Calculated properties

When the (010) face of Nb$_{2}$O$_{5}$ (space group Pmmn, #59) (19.5 Å film) is calculated with HSE06@PBE, the ionization potential is 7.00 eV. Measurements on Nb2O5 (phase not stated) find an ionisation energy of 7.79 eV. We ran GGA-PBE on the (11$\bar{2}$0) face of YNa$_{3}$Cl$_{6}$ (space group R$\bar{3}$, #148) (14.1 Å film) and found that its ionization potential is 6.99 eV. When the (100) face of beta-NaFeO2-type ZnGeN$_{2}$ (11.0 Å film) is calculated with HSE06@PBE, the ionization potential is 6.48 eV. We ran LDA on a sheet of SnZnSe2 (space group R3m) (2 layers) (remark: doubtful) and found that its ionization potential is 4.83 eV. When an atomically thin sheet of W$_{2}$Te$_{3}$S (space group Cm, #8) (2 layers) is calculated with LDA (remark: doubtful), the ionization potential is 5.07 eV. We ran LAK on an atomically thin sheet of Ga$_{2}$TeSe (space group P$\bar{3}$m1, #164) (3 layers) (remark: doubtful) and found that its ionization potential is 5.03 eV. We ran PBE+D3(BJ) on an atomically thin sheet of WSeS (space group C2/m, #12) (1 layer) and found that its ionization potential is 5.31 eV. We ran GGA-PBE on the (100) surface of BaHfTe3 (space group Pnma) (12.0 Å film) and found that its ionization potential is 4.95 eV. We ran rev-vdW-DF2 on a sheet of HfSn3S8 (space group P-3m1) (2 layers) and found that its ionization potential is 7.07 eV. We ran GGA-PBE on the (0001) face of 2H-Ge (6.7 Å film, hydrogen-capped) and found that its ionization potential is 4.56 eV. When neutral antisite selenium on the tellurium sublattice in a sheet of GaInSeTe (36-atom cell) is calculated with HSE06@PBE (remark: doubtful), the ionization potential is 5.32 eV. When the (100) surface of Cd5S4Se (space group Imm2) (4.2 Å film) is calculated with HSE06@PBE, the ionization potential is 6.57 eV.